Computed values

Crystal & Space group & Theory & Remark & ΔE$_{mix}$ vs. R$\bar{3}$m HfZn$_3$Ga$_3$ and R$\bar{3}$m HfZn$_3$Al$_3$ [meV per atom] \\
\hline
GaAl$_2$Zn$_3$Hf & C2/m, #12 & DFT (LDA) & doubtful: it includes the strain energy of another functional's geometry & -4.693 \\